Q: What does LDA give for Zr6Ru2Li3Zn (I4mm) (remark: doubtful: it includes the strain energy of another functional's geometry)?
A: The ΔE_mix vs. P4/mmm Zr3RuZn2 and P4/mmm Zr3RuLi2 is -17.95 meV atom⁻¹.